Calculated properties

Within r²SCAN, Pb2SO5 [C2/m] (+2% biaxial strain in the (001) plane) is found to have a strain energy per atom of 2.983 meV atom⁻¹ and a mean in-plane normal stress in the tension-positive convention of 1.711 GPa.
Within SevenNet-0 (machine-learned potential), LaAlO3 [Imma] (+3.38% shear strain between [100] and [010]) is found to have a strain energy per atom of 3.429 meV atom⁻¹ and a τ of 3.359 GPa.
Ba₄GaTaO₈ [C2/m, No. 12] (uniaxial [100] strain of +2.4%) was studied in MACE-MPA-0 (machine-learned potential), where its strain energy per atom equals 3.427 meV atom⁻¹ and its σ_uniaxial (tensile > 0) equals 2.716 GPa.
KNaMg₂As₂ [P4mm, No. 99] ((100) biaxial strain, ε = +3%) was studied in PET-OMAD-S (machine-learned potential), where its strain energy per atom equals 8.853 meV atom⁻¹ and its mean in-plane normal stress in the tension-positive convention equals 1.761 GPa.
Hf₄C₃N [R3̄m, No. 166] ((112̄0) biaxial strain, ε = -2.4%) was studied in GGA-PBEsol (remark: doubtful), where its strain energy per atom equals 26.95 meV atom⁻¹.
Within GGA-PBEsol, W₃MoO₁₂ [Pmm2, No. 25] (uniaxial [010] strain of +3%) (remark: doubtful) is found to have a strain energy per atom of 8.397 meV atom⁻¹.
Mg₆CdZnSe₈ [Cmmm, No. 65] ((100) biaxial strain, ε = +0.5%) was studied in CHGNet 0.3.0 (machine-learned potential), where its strain energy per atom equals 0.166 meV atom⁻¹ and its mean in-plane normal stress in the tension-positive convention equals 0.248 GPa.
In₅PAs₄ [I4̄m2, No. 119] ((001) biaxial strain, ε = +4.5%) was studied in PET-OMat-S+D3(BJ) (machine-learned potential), where its strain energy per atom equals 23.27 meV atom⁻¹ and its mean in-plane normal stress in the tension-positive convention equals 2.786 GPa.
HfSi₂O₆ [C222, No. 21] (+3% shear deformation between [001] and [100]) was studied in GGA-PBE, where its strain energy per atom equals 0.947 meV atom⁻¹ and its τ equals 0.629 GPa.
Hf₄N₃ [I4/mmm, No. 139] (uniaxial [001] strain of -0.75%) was studied in PET-OMat-S (machine-learned potential), where its strain energy per atom equals 0.859 meV atom⁻¹ and its σ_uniaxial (tensile > 0) equals -2.710 GPa.
Within BLYP+D3(BJ), ferroelectric NaNO₂ (uniaxial [001] strain of +0.8%) is found to have a strain energy per atom of 0.187 meV atom⁻¹ and a σ_uniaxial (tensile > 0) of 0.587 GPa.
Within PET-OMat-S+D3(BJ) (machine-learned potential), Ti₂Sn₂S₇Se [P3m1, No. 156] (+1.6% [11̄00] uniaxial strain, lateral dimensions fixed) (remark: doubtful: the cells may differ in a second way, such as a distortion that only some of them made, so their differences needn't come from the stated change) is found to have a strain energy per atom of 2.094 meV atom⁻¹ and a σ_uniaxial (tensile > 0) of 1.951 GPa.
rock-salt LaN (+3% shear deformation between [110] and [001]) was studied in r²SCAN, where its strain energy per atom equals 3.873 meV atom⁻¹ and its τ equals 2.254 GPa.
SnGeO₄ [P4̄2₁m, No. 113] (+3% shear deformation between [001] and [110]) was studied in rigid-ion Morse (force field), where its strain energy per atom equals 4.192 meV atom⁻¹ and its τ equals 4.216 GPa.
Within PET-OMat-S (machine-learned potential), In₃GaAs₂Sb₂ [R3m, No. 160] (uniaxial [112̄0] strain of +1%) is found to have a strain energy per atom of 0.508 meV atom⁻¹ and a σ_uniaxial (tensile > 0) of 0.540 GPa.
VTa₂NbO₈ [Cmm2, No. 35] (+2% (001) biaxial strain, out-of-plane dimension fixed) was studied in SevenNet-0 (machine-learned potential), where its strain energy per atom equals 11.71 meV atom⁻¹ and its mean in-plane normal stress in the tension-positive convention equals 7.338 GPa.
InGaAlAs₃ [Imm2, No. 44] ((100) biaxial strain, ε = +1.5%) was studied in GGA-PBE, where its strain energy per atom equals 4.052 meV atom⁻¹ and its mean in-plane normal stress in the tension-positive convention equals 1.805 GPa.
Within MACE-MPA-0 (machine-learned potential), CdZnW2O8 [P2] (+4.5% shear strain between [001] and [010]) is found to have a strain energy per atom of 4.496 meV atom⁻¹ and a τ of 2.558 GPa.
Within PET-OMat-S (machine-learned potential), ScInAl2N4 [P2/m] (+1% biaxial strain in the (001) plane) is found to have a strain energy per atom of 3.105 meV atom⁻¹ and a mean in-plane normal stress in the tension-positive convention of 4.665 GPa.
Within GGA-PBEsol, InGaAlSb₃ [Imm2, No. 44] (uniaxial [001] strain of +1%) is found to have a strain energy per atom of 0.463 meV atom⁻¹ and a σ_uniaxial (tensile > 0) of 0.485 GPa.
SiGe₃ [P4̄m2, No. 115] ((001) biaxial strain, ε = +3.6%) was studied in SevenNet-l3i5 (machine-learned potential), where its strain energy per atom equals 19.76 meV atom⁻¹ and its mean in-plane normal stress in the tension-positive convention equals 3.701 GPa.
RuO₄ [C2/c, No. 15] ((100) biaxial strain, ε = -0.75%) was studied in PET-MAD-S 1.6+D3(BJ) (machine-learned potential), where its strain energy per atom equals 0.127 meV atom⁻¹ and its mean in-plane normal stress in the tension-positive convention equals -0.178 GPa.
alpha-Co ((0001) biaxial strain, ε = -3%) was studied in MEAM (force field), where its strain energy per atom equals 25.69 meV atom⁻¹ and its mean in-plane normal stress in the tension-positive convention equals -13.21 GPa.
Within PET-MAD-S 1.6 (machine-learned potential), Ge₃Si₃N₈ [Imm2, No. 44] (-2.25% (001) biaxial strain, out-of-plane dimension fixed) is found to have a strain energy per atom of 19.55 meV atom⁻¹ and a mean in-plane normal stress in the tension-positive convention of -16.26 GPa.
Al₄Sb₃As [Amm2, No. 38] ((001) biaxial strain, ε = +1.6%) was studied in PBE+D3, where its strain energy per atom equals 3.797 meV atom⁻¹ and its mean in-plane normal stress in the tension-positive convention equals 1.324 GPa.
TaMo [Cmmm, No. 65] (+1.6% (001) biaxial strain, out-of-plane dimension fixed) was studied in EAM (force field), where its strain energy per atom equals 13.36 meV atom⁻¹ and its mean in-plane normal stress in the tension-positive convention equals 7.703 GPa.
Within PET-OMat-S (machine-learned potential), Rb₂ScAgBr₆ [Fm3̄m, No. 225] ((111) biaxial strain, ε = +3%) is found to have a strain energy per atom of 5.547 meV atom⁻¹ and a mean in-plane normal stress in the tension-positive convention of 0.835 GPa.
Within LAK, SnGeSi [Imm2, No. 44] (uniaxial [100] strain of +1%) is found to have a strain energy per atom of 0.920 meV atom⁻¹ and a σ_uniaxial (tensile > 0) of 1.094 GPa.
Within SevenNet-0 (machine-learned potential), kesterite-type Cu₂ZnSnSe₄ ((100) biaxial strain, ε = +2%) is found to have a strain energy per atom of 2.675 meV atom⁻¹ and a mean in-plane normal stress in the tension-positive convention of 0.891 GPa.
Within MACE-MPA-0 (machine-learned potential), La₂O₃ [P6/mmm, No. 191] (+2% (0001) biaxial strain, out-of-plane dimension fixed) is found to have a strain energy per atom of 10.20 meV atom⁻¹ and a mean in-plane normal stress in the tension-positive convention of 3.441 GPa.
NaMnAs [P4/nmm, No. 129] (+2.4% (110) biaxial strain, out-of-plane dimension fixed) was studied in MACE-MPA-0+D3(BJ) (machine-learned potential), where its strain energy per atom equals 5.673 meV atom⁻¹ and its mean in-plane normal stress in the tension-positive convention equals 1.946 GPa.
Within MACE-MPA-0 (machine-learned potential), AgCuGa₂Se₄ [I4̄, No. 82] (uniaxial [110] strain of -1.5%) is found to have a strain energy per atom of 0.946 meV atom⁻¹ and a σ_uniaxial (tensile > 0) of -0.836 GPa.